Mn2CoSn (F-43m), Fe substituting for Sn, 25% Fe; r2SCAN (remark: doubtful: the run may have ended in a false, metastable or unconverged electronic or spin state); density of states within about 0.4 eV of the Fermi energy 0.433 states/eV per atom; spin polarization P close to the Fermi level -23.87 %; total magnetic moment per cell 39.9 μB; largest single-site spin moment (m_max) 4.060 μB
cubic TaIrCo4 (F-43m, cubic), point defect Fe(Co), sublattice concentration 1/16; HSE06 (remark: doubtful: the cells may be in different spin or electronic states, so their differences needn't come from the stated change); density of states within about 0.4 eV of the Fermi energy 0.310 states/eV per atom; spin polarization P close to the Fermi level -51.65 %
tetragonal Ag2PdCd (P4/mmm, tetragonal); OFR2; density of states within about 0.4 eV of the Fermi energy 0.274 states/eV per atom
monoclinic Co3Ni4Al7 (Pm, monoclinic), point defect Va(Co)^{0} (site 2 of 3), 28 atoms per supercell; LDA; density of states within about 0.4 eV of the Fermi energy 0.529 states/eV per atom